According to transition-state theory on HSE06-D3(BJ)//r2SCAN+rVV10, the reaction OH* + EtSH → SEt* + H2O (EtSH = ethanethiol) on amorphous HfO2 film surface with an areal OH density of 6.7/nm² (10 Pa gas pressure, 1.19 nm² cell) (remark: not checked against measurements; one patch of a glass that a learned potential made) has an E_a for desorption of the gaseous product (Arrhenius, 250 °C) of 0.74 eV and a log10 k in s⁻¹ for the product desorption step at 250 °C of 9.2. According to r2SCAN+rVV10, the reaction O-H* + Ru(EtCp)(dmpd) → O-Ru(EtCp)* + Hdmpd (Ru(EtCp)(dmpd) = (2,4-dimethylpentadienyl)(ethylcyclopentadienyl)ruthenium) at a full inhibitor layer of (dimethylamino)trimethylsilane (bound by SiMe3(NMe2) + H* → SiC3H9* + C2H7N; 0.7 per nm²) on methylated amorphous SiO2 with 2.8 × 10¹⁴ Si-CH3/cm² and 1.4 × 10¹⁴ OH/cm² (SiOCH model) (1.45 nm² surface unit cell) (remark: one patch of a glass that a learned potential made; the slab may have a lower form) has a reacting H···C separation at the transition state of 1.44 Å, a reacting Ru···O separation at the transition state of 2.18 Å, a reacting O···H separation at the transition state of 1.18 Å, a shortest of 5 reacting Ru–C distances in the TS geometry of 2.13 Å and a reacting ruthenium–carbon distance at the transition state, longest of 5 of 3.50 Å. According to r2SCAN+rVV10, oxygen vacancy (V_O) close to the interface between amorphous SiO2 and amorphous InGaZnO4 (5.5 Å into the amorphous SiO2 from interface 1, total charge 0, reaction: Si-Si + H2 → Si-H + H-Si) (remark: one path at one site in one model; may include a change elsewhere in the stack; not checked against measurements) has an initial-state energy relative to the isolated neutral site and gas-phase H2 of -0.14 eV, a TS energy referenced to the separated reactants, neutral site and gas-phase H2 of 2.08 eV and a final-state energy, E_FS, with the bare neutral site and H2 in the gas phase as the energy zero of -0.58 eV. At the B2GP-PLYP-D3(BJ)//ωB97X-D3(BJ) level, the gas-phase dissociative ionization e⁻ + tBuCOOH → tBu⁺ + HOCO + 2 e⁻ (parent molecule: pivalic acid) (remark: this method's mean absolute error is over its lab check's limit) shows a thermodynamic threshold energy at 0 K of 10.47 eV. According to harmonic transition-state theory on optB88-vdW//rev-vdW-DF2, the reaction CH3CC* + O* → CH2CC* + OH* on the Co(0001) surface (remark: the same calculation in rev-vdW-DF2 missed its lab check on barriers) has a log10(k_f/s⁻¹) at 200 °C, per site at unit coverages of -0.5, a log10(k_f/s⁻¹) at 300 °C, per site at unit coverages of 1.8, a log10(k_f/s⁻¹) at 400 °C, per site at unit coverages of 3.5 and a base-10 logarithm of the per-site reverse rate constant in s⁻¹ at 300 °C and unit coverages of 6.8. According to optB86b-vdW on r2SCAN geometries, vacancy-mediated migration of Ti in tantalum monocarbide in #225 (Ta-substitutional, in a pair with V_Ta, rich limits at Δμ_i = 0 or zero vacancy formation energy, whichever is reached first, without other compounds) (remark: the same calculation in r2SCAN missed its lab check; diffusion in real samples may be far faster) has an activation energy of diffusion with equilibrium vacancies, Ta-rich of 8.61 eV and an activation energy of diffusion with equilibrium vacancies, C-rich of 8.01 eV. At the PW6B95-D3(BJ)//ωB97X-D3(BJ) level, the abstraction reaction SiBr4 + SiCl3 → SiBr3 + SiBrCl3 in the gas phase (remark: the same calculation in ωB97M-V missed its lab check on activation energies) shows a ΔH‡(298 K) relative to separated reactants on the doublet surface of 22.9 kJ/mol. At the HISS level, O interstitial in amorphous In-Ga-Zn-O (In:Ga:Zn = 2:1:2) (site giving a peroxo group in the 0 state, bound through one O to two Zn at 1.94 and 1.95 Å and through the other to Ga at 1.90 Å and Zn at 2.10 Å) (remark: a learned potential made the glass; not checked against measurements, and a related check on crystals missed; one site in one model) shows a (-2/0) CTL below the CBM of 1.12 eV and a (-2/0) CTL above the VBM of 2.05 eV. According to r2SCAN+rVV10, the reaction [C4H7O]* + Mo(PhEt)2 → [C4H7O]Mo(PhEt)* + PhEt (Mo(PhEt)2 = bis(ethylbenzene)molybdenum) at a full inhibitor layer of butanal (bound by butanal → C4H7O* + ½ H2; 4.0 per nm²) on clean (110) surface of tungsten (1.48 nm² surface unit cell) (remark: not checked against measurements; the separated products may be too high) has a ΔE_r for non-interacting reactants going to non-interacting products of 1.26 eV. At the HSE06 level, interstitial O in amorphous Ga2O3 (at a site where it rests at charge 0 as a peroxide ion, with O bonded to Ga at 1.93 Å, Ga at 1.95 Å, and O bonded to Ga at 1.93 Å) (remark: a learned potential made the glass; not checked against measurements, and a related check on crystals missed; the RPA puts such levels lower in energy; one site in one model) shows a (-2/0) CTL below the CBM of 1.24 eV. According to r2SCAN+rVV10, the reaction Mo(cht)(CO)3 → C10H7MoO3* + H* (by C-H scission, on the surface's metal atoms; Mo(cht)(CO)3 = tricarbonyl(cycloheptatriene)molybdenum) at a full inhibitor layer of butylphosphonic acid (bound by BuPO3H2 → PC4H10O3* + ½ H2; 5.6 per nm²), less one molecule per cell, on TiN(100) (clean surface) (1.78 nm² surface unit cell) (remark: not checked against measurements; from a constrained structure, not a true saddle; its electronic state is in doubt) has an activation barrier from the adsorbed state of 4.31 eV. At the LDA level, polar orthorhombic (Pca21) HfO2 with Al on 6.25% of the cation sites and compensating vacancies on 1.56% of the O sites (ε_biax = -3%, (001) film, one Hf30Al2O63 SQS, monodomain, axes: 1 long, 3 along P (P = 0 in fluorite)) (remark: not checked against measurements) shows an elastic tensor component C11 of 463 GPa, an elastic tensor component C22 of 431 GPa, an elastic tensor component C33 of 468 GPa, an elastic tensor component C23 of 176 GPa, an elastic tensor component C13 of 152 GPa and an elastic tensor component C12 of 230 GPa. According to HSE06, Si_Se in arsenic selenide in #12 (4i Wyckoff site, 3 As neighbours, mean distance 2.64 Å, chemical potentials set to the elemental phases) (remark: not checked against measurements) has an energy of defect formation with the Fermi level at the gap centre of 1.25 eV, a preferred defect charge q with the electron chemical potential at mid-gap of -2 e, a charge-state 0 formation energy (E_F at the VB maximum) of 1.27 eV and a charge-state -2 formation energy (E_F at the VB maximum) of 2.27 eV. At the r2SCAN ΔSCF on r2SCAN+rVV10 geometries level, a surface Mg atom (bonded to 5 O, and to N of the adsorbate; 0.1 Å above the adsorbate-free surface's top heavy atom; one of 2 alike) beside intact adsorbed N2H4 on pristine MgO (100) facet (coverage 0.71 × 10¹⁴ cm⁻²) shows a Mg 2p3/2 relative binding energy (substrate line set to zero) of 0.62 eV, an initial-state contribution to the substrate-referenced magnesium 2p3/2 binding-energy shift of 0.40 eV and a Mg 2p3/2 core-level shift from the substrate line (final-state part only) of 0.22 eV. At the LDA level, a periodic stack of TiO2 and HfO2 (100) layers sharing one rutile lattice (1 and 1 cation planes in turn, stress-free, space group Cmm2, the ideal rutile cell's axes) (remark: the same calculation in r2SCAN+rVV10 missed its lab check; the cell is polar, so this may be a frozen ferroelectric's response; undoped rutile TiO2 comes out much too soft) shows a frequency of the soft mode polarized along a of 186 1/cm, a frequency of the b-polarised soft phonon of 186 1/cm, a wavenumber of the soft transverse optical phonon polarised along c of 292 1/cm, a soft-mode fraction of the ionic dielectric constant along a of 0.40, a soft-mode fraction of the ionic dielectric tensor component ε_ion,bb of 0.40 and a ratio of the soft-mode dielectric strength to the ionic permittivity along c of 0.95. According to DLPNO-CCSD(T)/CBS//B3LYP-D4 plus ωB97M-V/SMD solvation, the aqueous reaction NH2OH + Si(OH)3(OAl(OH)2(H2O)) → Al(OH)2(ONH2)(H2O) + Si(OH)4 (undissociated molecules at 1 mol/L in pure water, no explicit solvent) (remark: checked against only a few measurements) has a reaction free energy at 25 °C of -4.4 kJ/mol. At the HSE06 level, Sb on Hf's site in HfZrO4 in Pc (polar orthorhombic phase, Hf and Zr in alternate (001) planes, charge -2, spin 1/2, about C1 symmetry, nucleus: Zr with 7 O at 2.13 to 2.35 Å, with the most spin) (remark: hardly checked against measurements for such a metal; this charge is never the stable one; a lower, rearranged state exists; much of the isotropic part may be the PAW potential's error; the isotropic part is numerically unsure by about 3 MHz; the orbital term is left out, and may be large; the isotropic part lacks core polarization) shows an A(⁹¹Zr) principal value (smallest in magnitude) of 27.8 MHz, a ⁹¹Zr hyperfine interaction tensor eigenvalue of second-largest magnitude of 47.6 MHz and an A(⁹¹Zr) principal value (largest in magnitude) of 59.8 MHz. According to RPBE//rev-vdW-DF2, the reaction Al(C2H5)(hfac)* → Al(hfac)* + C2H5* on Al-terminated θ-CuAl2(001) (hfac: hexafluoroacetylacetonate) has an E_a from the adsorbed reactant of 1.10 eV. According to transition-state theory on optB88-vdW//r2SCAN+rVV10, RuO4 adsorbed on bare Ru(0001) (1.01 nm² cell) (remark: not checked against measurements; a lower, reacted state exists) has an activation energy for molecular desorption from the Arrhenius equation at 250 °C of 4.08 eV, a log10 of the first-order rate constant for molecular desorption in s⁻¹ at 150 °C of -31.9, a log10 of the first-order rate constant for molecular desorption in s⁻¹ at 250 °C of -22.5, a log10 of the first-order rate constant for molecular desorption in s⁻¹ at 350 °C of -16.2 and a log10 of the first-order rate constant for molecular desorption in s⁻¹ at 450 °C of -11.7. At the r2SCAN + Landauer transport level, the (0 0 1)/(-2 2 1) asymmetric [110] tilt boundary with a misorientation of 70.5° in CsCl-structured RuAl (remark: this method missed its lab check on pure metals' clean boundaries; without spin, though a magnetic state lies lower) shows a specific resistance (resistance × area) of 1.74 fΩ m², a mean electron reflection probability for incidence from the (0 0 1) grain of 68.6 %, a mean electron reflection probability for incidence from the (-2 2 1) grain of 70.8 % and a Landauer conductance per unit area of 0.4001 ×10¹⁵ S/m². According to r2SCAN, interstitial Ni at the core of the 90° Shockley partial dislocation with As core atoms in gallium(III) arsenide in #216 (Burgers vector 1/6⟨112⟩, line along ⟨110⟩, glide plane (111), core structure: glide set, with the double-period reconstruction, one defect per 16.0 Å of line) (remark: this method missed its lab check in Si) has a dislocation binding energy of the defect with charge 0, positive if attractive of 0.82 eV. According to PBE0-D3(BJ)/SMD//B3LYP-D4, the reaction of OH⁻ with the cyclic Si(OH)2O(SiH2O) cluster in water (strained SiO2 model, breaking the Si–O bond of Si(OH)2-O) (with 3 extra explicit water molecules and 1 M etchant, via an associative route) (remark: this method missed its lab check; in ωB97M-V/SMD it lies below a neighboring minimum, so is no barrier from that side) has a G_rel of the 1st TS (forming Si–O bond, 25 °C, zero at separated reactants) of 10.3 kJ/mol and a ΔG(separated reactants → TS3) at 25 °C with 2 H transfers in TS3 of 3.0 kJ/mol. According to LAK on r2SCAN geometries, an O atom (neighbours In at 2.14 Å (which has 4 O), In at 2.16 Å (5 O), In at 2.24 Å (5 O), In at 2.43 Å (6 O); 3.0 Å from the defect) at an O vacancy (charge +1; the missing O was bonded to 3 In; nearest metals In at 1.8 Å, In at 2.3 Å, In at 3.4 Å, In at 3.6 Å and In at 3.7 Å) in a-InZnO (In:Zn = 2:1) (remark: not checked against measurements; a learned potential made the glass; it may ionize in a larger cell; this form is never the stable one in HSE06) has a ¹⁷O isotropic hyperfine coupling constant of -62.2 MHz, a smallest-magnitude principal value of the ¹⁷O hyperfine tensor of -50.8 MHz, a principal ¹⁷O hyperfine coupling constant of intermediate magnitude of -51.1 MHz and a ¹⁷O HFC tensor principal value of greatest magnitude of -84.8 MHz. According to r2SCAN, wurtzite Al0.67Sc0.33N with Ga on 16.7% of the cation sites ((0001) film at +1% biaxial strain, one quasi-random Al24Sc16Ga8N48 cell) (remark: not checked against measurements) has an ε_⊥(0) relative to c at fixed strain of 9.94 and an ε_∥(0) for E ∥ c at fixed strain of 13.89. At the optB88-vdW//rev-vdW-DF2 level, CH3CH2CH2CH(ads) → CH3CH2CH2C(ads) + H(ads) on RhAl(110) with mixed Al/Rh termination (remark: not checked against measurements) shows a reaction energy with each species adsorbed separately of -0.06 eV. According to transition-state theory on optB88-vdW//r2SCAN+rVV10, Mo(C6H6)2 adsorbed on amorphous Al2O3 film surface with an areal OH density of 7.2/nm² (10 Pa gas pressure, 1.11 nm² cell) (remark: not checked against measurements; a structure isn't fully relaxed; one patch of a glass that a learned potential made; the slab has a lower form) has a log10 θ_eq of the intact molecule at 250 °C, neglecting reactions of -3.5. According to ωB97X-D3(BJ) (ωB97X-V for some structures), the homogeneous gas reaction in which Ru(C6H6) oxidatively adds HI to afford RuH(C6H6)I has a S(products) − S(reactants) at 298 K and 1 bar of -136.1 J/(mol K) and a change in zero-point energy on reaction of 13.9 kJ/mol. At the r2SCAN-D4//ωB97X-D3(BJ) level, the gas-phase dissociation B(allyl)Cl2 → BCl2 + allyl (remark: not checked against measurements) shows a bond dissociation energy (BDE) at 0 K of 3.37 eV. According to transition-state theory on rev-vdW-DF2//r2SCAN+rVV10, the reaction MoO2Cl2 → MoOCl2* + O* at a full inhibitor layer of ethanol (bound by EtOH → C2H5O* + ½ H2; 5.9 per nm²) on bare Mo(110) (1.54 nm² cell, gas at 10 Pa) (remark: not checked against measurements; from a constrained structure, not a true saddle; the adsorbed precursor is ionized, so this holds only at about one per cell; the inhibitors move aside, over an unknown barrier; the rate leaves out the wait in a deeper state, so may be far too fast; the top may be a constrained point on the way into the layer; with estimated vibrations) has a log k (base 10, k in s⁻¹) for the surface reaction from the adsorbed state at 400 °C of 8.8. At the r2SCAN+rVV10 level, a single H2 molecule on suspended graphene with a one-ring hexavacancy whose 6 edge carbons are substituted by nitrogen (dissociated and chemisorbed) (remark: one such state, which may not be the lowest) shows a total spin magnetic moment of 0.00 μ_B. At the r2SCAN on HSE06 geometries level, a vacancy of In in InGaZnO4 in P2/m (Ga and Zn ordered in rows, charge 0, spin 1/2, on the In site with 6 O at a mean 2.19 Å, about C1 symmetry, nucleus: O with 1 O at 1.31 Å and 1 In at 2.41 Å, part of the defect and with the most spin) (remark: the state is in doubt; the sign means little, as η is near 1) shows a ¹⁷O quadrupole coupling constant of -14.2 MHz. At the transition-state theory with Eckart tunneling on r2SCAN-D4//ωB97X-D3(BJ) level, the gas-phase ligand exchange Cu(dmap)2 + SiH2Cl2 → Cu(dmap)Cl + SiH2ClOCH(CH2N(CH3)2)(CH3) (dmap: 1-dimethylamino-2-propoxide) (remark: not checked against measurements; overstated, as the saddle lies below the reactants) shows a log₁₀[k_∞(100 °C)/(cm³ molec⁻¹ s⁻¹)] of -10.8, a log₁₀[k_∞(200 °C)/(cm³ molec⁻¹ s⁻¹)] of -11.9, a log₁₀[k_∞(300 °C)/(cm³ molec⁻¹ s⁻¹)] of -12.7 and a log₁₀[k_∞(400 °C)/(cm³ molec⁻¹ s⁻¹)] of -13.1.